Simulation summary

crystal & system & theory & remark & activation barrier [eV] & activation energy of the reverse reaction starting from the adsorbed products [eV] & overall activation energy, largest rise from any state to a later one, with desorption included [eV] \\
\hline
amorphous SiO2 with 4.1 OH per nm² & reaction O-H* + (O)2ZrCl2* → (O)3ZrCl* + HCl (later ligand exchange; following O-H* + ZrCl4 → O-ZrCl3* + HCl and then O-H* + O-ZrCl3* → (O)2ZrCl2* + HCl; the grafted Zr is bonded to two O and one OH of the surface), 1.45 nm² cell & ωB97M-V//r2SCAN+rVV10 & r2SCAN+rVV10 missed its lab check on barriers; one patch of a glass that a learned potential made & 0.94 & 0.19 & 1.26 \\